{"compound": "Sr3HfZrO7", "space_group": "I4mm, tetragonal", "method": "PBEsol", "calculated minimum direct energy gap [eV]": 3.443}
{"compound": "Li4SiGeO6", "space_group": "Cm, monoclinic", "system": "+1.2% uniaxial strain along [001]", "method": "vdW-DF2", "calculated minimum direct energy gap [eV]": 3.874}